Task: estimate the DFT-LDA result for rhombohedral NaCaTeI (No. 160).
Answer: CBM effective mass 0.24 m₀

Q: What does r2SCAN meta-GGA give for tetragonal Mn4RhAu3 (No. 139) (remark: not the ground state; doubtful: it relaxed to a cell whose proportions differ from the given one's by over 8%)?
A: The single-crystal elastic constant C13 is 131.9 GPa, the single-crystal elastic constant C33 is 146.8 GPa, the single-crystal elastic constant C44 is 79.34 GPa, the maximum site-projected spin moment is 4.250 μ_B, the Hill-averaged Poisson ratio is 0.382 and the longitudinal sound velocity v_l (polycrystalline) is 3.854 km/s.